DFT results

## Co4GeP3 [Pm]
r2SCAN results
density ρ: 7.17 g/cc
decomposition energy (negative if stable): 7 meV/atom
cohesive energy Ec: 4.55 eV atom⁻¹
density of states at the Fermi level: 0.31 per eV per atom

## Ga11In12Ge2P23 [Pmm2]
r²SCANh results
volume: 23 Å3/atom

## WZr2Sc6C8 [R-3], interstitial helium atom (He_i)
r2SCAN results
change in total magnetization of the cell upon insertion of one He atom: 0.00 Bohr magnetons

## Zr19Te20 [Pm]
r2SCAN results
ΔEf: -1.0 eV atom⁻¹

## MnCe2N3 [Immm]
r²SCAN+rVV10 results
maximum local magnetic moment: 2.55 Bohr magnetons
saturation magnetization: 0.00 T
spin polarization ratio at the Fermi energy (absolute value): 0.00 %
energy of the lowest non-ferromagnetic order relative to the ferromagnetic state: -124 meV per magnetic atom

## PbCu16Zn7Ge7SiS32 [P1]
r²SCANh results
volume: 19 Å3/atom

## CoThGe2 [Cmcm], (131) slab
RPBE results
remark: on (131), nearest to Co
dissociative adsorption barrier of gas-phase H2 (RPBE): 0.12 eV

## La5Zn3P3O5Br2 [R-3m]
r²SCAN+rVV10 results
ΔEf: -2.5 eV atom⁻¹